DFT results

Calculations on a Si dangling bond (backed by three Si, a model of the Pb1 centre) near the interface of (001) silicon with a SiO2 overlayer (0.6 Å into the Si from interface 2, total charge 0, reaction: Si-H + H′2 → Si-H′ + HH′) with r2SCAN+rVV10 (remark: one path at one site in one model; the same calculation in HSE06 missed its lab check) yield an initial-state energy relative to the isolated neutral passivated site and gas-phase H2 of 0.25 eV, a transition-state energy ETS referenced to the isolated neutral passivated dangling bond and H2(g) of 2.75 eV and an energy of the final state with respect to the neutral passivated site alone and a free H2 molecule of 0.06 eV.
With r²SCAN, we obtain for a near-interface N dangling bond with three Ga back bonds for Si3N4 on polar-oriented GaN (0.9 Å into the GaN from interface 2, the N face, (000-1), of GaN against Si3N4, total charge 0, reaction: N-H + H′2 → N-H′ + HH′) (remark: one path at one site in one model; not checked against measurements) an initial-state energy relative to the isolated neutral passivated site and gas-phase H2 of 0.13 eV, a transition-state energy ETS referenced to the isolated neutral passivated dangling bond and H2(g) of 2.26 eV and an energy of the final state with respect to the neutral passivated site alone and a free H2 molecule of 0.84 eV.
Calculations on a Ga dangling bond with two As and one O back-bond near the Al2O3/cation-terminated In0.5Ga0.5As(001) interface (0.5 Å into the In0.5Ga0.5As from interface 2, the lower cation-terminated (001) face of In0.5Ga0.5As against Al2O3, total charge 0, reaction: Ga-H + H′2 → Ga-H′ + HH′) with RPBE (remark: one path at one site in one model; the reactants have a lower arrangement; not checked against measurements) yield an initial-state energy relative to the isolated neutral passivated site and gas-phase H2 of 0.78 eV.
With RPBE, we obtain for an N dangling bond (backed by three Ga) near the interface of Al2O3 on Al0.25Ga0.75N(0001) (1.0 Å into the Al0.25Ga0.75N from interface 2, the N face, (000-1), of Al0.25Ga0.75N against Al2O3, total charge 0, reaction: N-H + H′2 → N-H′ + HH′) (remark: one path at one site in one model; not checked against measurements) an initial-state energy relative to the isolated neutral passivated site and gas-phase H2 of 1.37 eV, a transition-state energy ETS referenced to the isolated neutral passivated dangling bond and H2(g) of 3.23 eV and an energy of the final state with respect to the neutral passivated site alone and a free H2 molecule of 1.37 eV.